Crystal & Space group & Case & Functional & Remark & Result \\
\hline
W$_3$Mo$_2$S$_5$Se$_5$ & No. 8 & atomically thin sheet, 2 monolayers & rVV10 & - & cleavage energy E$_{cl}$ 0.48 J/m2 \\
La3Sb2S & P-3m1 & neutral S-on-Sb antisite, 24-atom cell, from the pure elements & DFT-r2SCAN & - & E$_f$ -1.54 eV \\
In4NAs3 & Amm2 & P substituting for As (site 1 of 2), 1 in 12 & PET-OMat-S (machine-learned potential) & - & substitution energy E$_{sub}$ -0.02 eV \\
MnAu$_2$Al & No. 123 & Re replacing Mn, 1-in-8 replacement & PET-OMat-S (machine-learned potential) & not the ground state & substitution energy E$_{sub}$ 1.91 eV \\
ZrS$_2$I$_2$ & No. 2 & - & r²SCAN+D3(BJ) & - & m$_e$* 1.96 m_0 \\
Ru2Ni3Al5 & Cmmm & (100) surface, 8.1 Å film & DFT-HSE06 & - & electron work function 4.79 eV \\
Pt4Ni3Al2 & C2/m & - & DFT-PBEsol & - & average DOS within approximately ±0.4 eV of the Fermi level 1.007 states/eV per atom \\
TiWCr2N2 & P4mm & (110) surface, 4.1 Å film & r²SCAN+rVV10 & - & surface energy 2.42 J/m2 \\
SrOs$_2$O$_6$ (10$\bar{1}$1) & No. 162 & 10.2 Å thick film & r²SCAN+D3(BJ) & - & electron work function 4.53 eV \\
Zr$_5$In$_3$ & No. 65 & - & DFT-PBEsol & - & bulk elastic modulus 101 GPa \\
TaNi$_4$Al$_5$ (1 1 0) & No. 123 & 8.0 Å thick film & HSE12s & - & calculated band-gap energy 0.00 eV \\
Nb4NiP & P4/mcc & (101) surface, 5.8 Å film & DFT-r2SCAN & - & mean nearest-neighbor separation 2.498 Å; film thickness measured between the outermost atomic centers 4.445 Å; min. internuclear distance 2.391 Å \\
Mn$_3$Ga$_4$ (0001) & No. 166 & 13.0 Å thick film & HISS & doubtful: it includes the strain energy of another functional's geometry & surface energy 1.11 J/m2 \\
Hf$_2$PtS$_2$Te$_2$Se$_2$ & No. 8 & - & rev-vdW-DF2 & - & formation enthalpy -0.91 eV per atom \\
GeSi$_4$C$_2$ & No. 8 & neutral H interstitial defect, 42-site supercell, all Δμ = 0 relative to the elemental phases & DFT-HSE06 & doubtful: it includes the strain energy of another functional's geometry & E$_f$ 0.44 eV \\
D019 Co3Pt & P63/mmc & neutral Co vacancy, 24-atom cell, Pt-rich & SevenNet-0 (machine-learned potential) & - & E$_f$ 0.93 eV \\
MgLaSn & No. 139 & - & DFT-HSE06 & - & average DOS within approximately ±0.2 eV of the Fermi level 0.401 states/eV per atom \\
HfTaV$_2$S$_8$ & No. 10 & - & rev-vdW-DF2 & - & calculated band-gap energy 0.00 eV \\
HfZr$_2$N (1 0 0) & No. 36 & 6.4 Å thick film & DFT-HSE06 & - & electron work function 3.10 eV \\
HfMoAs & No. 157 & neutral H interstitial defect, 27-site supercell, all Δμ = 0 relative to the elemental phases & WC & doubtful: it includes the strain energy of another functional's geometry & E$_f$ -0.31 eV \\
Cu$_3$Sn & No. 194 & Pb replacing Cu, 1-in-18 replacement & DFT-r2SCAN & - & average DOS within approximately ±0.4 eV of the Fermi level 0.254 states/eV per atom \\
rock-salt CaO & Fm-3m & Bi substituting for Ca, 1 in 16 & DFT-r2SCAN & - & total magnetization of the cell 1 μB; highest spin magnetic moment among all atomic sites 0.231 μB \\
cotunnite HfO2 & Pnma & Sr substituting for Hf, 1 in 16 & DFT-PBEsol & - & total magnetization of the cell 1.933 μB; highest spin magnetic moment among all atomic sites 0.319 μB \\
PdIn & No. 221 & - & DFT-r2SCAN & - & average DOS within approximately ±0.4 eV of the Fermi level 0.310 states/eV per atom \\
LaAu$_2$ & No. 74 & - & DFT-HSE06 & - & average DOS within approximately ±0.2 eV of the Fermi level 0.639 states/eV per atom \\
Y$_2$Ag$_2$Sn & No. 127 & - & PET-OMat-S (machine-learned potential) & - & average volume per atom 24.1 Å3/atom \\
Sr$_2$Ag (1 0 1) & No. 140 & 10.5 Å thick film & HSE12s & - & average DOS within approximately ±0.2 eV of the Fermi level 0.801 states/eV per atom \\
NbSn2S6 & P-31m & - & r²SCAN+D3(BJ) & - & unit-cell parameter a 6.337 Å; length of lattice vector c 5.832 Å; mass per unit volume 4.279 g/cm3; mean nearest-neighbor separation 2.505 Å; average layer spacing d$_{avg}$ 5.832 Å \\
K$_2$NiPbN$_6$O$_{12}$ & No. 202 & neutral N vacancy, 44-site supercell & vdW-DF-cx & doubtful & calculated largest energy gap near the Fermi level 0.660 eV \\
Ba2Rh3IrSn4 & P-4m2 & - & DFT-r2SCAN & - & unit-cell parameter a 4.593 Å; length of lattice vector c 11.05 Å \\
Ag2GeO3 & Cmc21 & (100) surface, 4.8 Å film & DFT-PBEsol & - & calculated E$_g$^dir 1.229 eV \\
RbCaCl$_3$ (rubidium calcium chloride) & No. 127 & (1 0 0) surface plane, 11.1 Å thick film & DFT-HSE06 & - & calculated E$_g$^dir 6.119 eV \\